Simulation summary

According to DFT-PBEsol, La,Ta-codoped polar orthorhombic Hf<sub>0.5</sub>Zr<sub>0.5</sub>O<sub>2</sub> (Pca2₁) with 12.5% La and 12.5% Ta on the cation sites (zero stress, single Hf<sub>12</sub>Zr<sub>12</sub>La<sub>4</sub>Ta<sub>4</sub>O<sub>64</sub> SQS, single domain, axis 1 ∥ long axis, axis 3 ∥ P (fluorite reference)) (remark: not checked against measurements; the polar phase is strongly distorted) has an elastic constant C11 of 184 GPa, an elastic constant C22 of 328 GPa, an elastic constant C33 of 318 GPa, an elastic constant C23 of 118 GPa, an elastic constant C13 of 65 GPa and an elastic constant C12 of 83 GPa.

According to r2SCAN+rVV10, polar orthorhombic (Pca21) HfO<sub>2</sub> (film orientation (011), biaxial strain +3%, domain state: single, tensor axes: 1 = long axis, 3 = P direction from the fluorite reference) (remark: not checked against measurements) has an elastic constant C11 of 185 GPa, an elastic constant C22 of 362 GPa, an elastic constant C33 of 361 GPa, an elastic constant C23 of 101 GPa, an elastic constant C13 of 28 GPa and an elastic constant C12 of 65 GPa.